DFT results

Task: estimate the r²SCANh result for cotunnite-type barium dihydride.
Answer: energy of formation -0.66 eV/atom
In experiments on it, the formation enthalpy is -178.7 kJ/mol (single crystal, 298 K).

Q: What does rVV10 give for kamiokite (Fe₂Mo₃O₈)?
A: The energy of formation is -1.81 eV/atom.

Q: What does PBE+D3 give for triclinic Cs₂In₂(Te₄O₁₀)(TeO₃)₂ [P1̄, no. 2]?
A: The energy of formation is -1.31 eV/atom.

Task: estimate the rVV10 result for ulexite (NaCaB₅O₆(OH)₆·5H₂O).
Answer: energy of formation -1.71 eV/atom